{"compound": "Zr₂MoRh₃", "space_group": "R3̄m, No. 166", "method": "PET-OMat-S (machine-learned potential)", "K0 [GPa]": 191}
{"compound": "ordered YSc₀.₅In₀.₅N₂", "space_group": "R3̄m, No. 166", "method": "r2SCAN meta-GGA", "C13 [GPa]": 90.44, "C33 [GPa]": 352.7, "C44 [GPa]": 97.13}